Calculated properties

- orthorhombic GaIn2ZnMg2As3Se3 (Pmm2, no. 25): r2SCAN calculated density 4.68 g/cc, decomposition energy ΔE_d (compound minus competing phases) 52 meV atom⁻¹, cohesive energy of the solid 3.18 eV/atom
- monoclinic TaLi5O5 (C2/m, no. 12): r2SCAN computed E_g (direct) 4.41 eV
- orthorhombic ZnPdSc (Cmcm, no. 63): r2SCAN electrical resistivity at 300 K 17.5 μΩ cm
- orthorhombic PdNi2CaO6 (Cmmm, no. 65): r²SCAN+U E_f -1.25 eV/atom
- tetragonal PtTe4 (P4/m, no. 83): r²SCAN, for the best-conducting or the mean polarisation ħω_p of the lowest plasmon (most conductive polarisation or polarisation average) 5.87 eV
- cubic HgEr (221) (Pm-3m, no. 221): r2SCAN vacuum work function 3.49 eV
- LiScNiGa (F-43m), spin-orbit: if heavy: r2SCAN r2SCAN electron-phonon resistivity at 300 K in the lowest-resistivity direction, including any SOC correction 44.12 μΩ cm, resistivity anisotropy ρ_max/ρ_min (r2SCAN, with any spin-orbit correction) 1.00, phonon-limited resistivity at 77 K from the Ziman formula (r2SCAN, including any spin-orbit correction) 6.56 μΩ cm, d ln ρ_e-ph/dT at T = 300 K (r2SCAN, SOC-corrected where applicable) 0.370 % per K, Drude momentum relaxation time of electrons at 300 K in r2SCAN, with any spin-orbit coupling correction included 6.9 fs, Drude plasma frequency from r2SCAN, SOC-corrected where applicable 4.02 eV
- tetragonal Re2Ba2O9 (P4/nmm, no. 129): PBEsol calculated density 6.10 g/cc, decomposition energy ΔE_d (compound minus competing phases) -19 meV atom⁻¹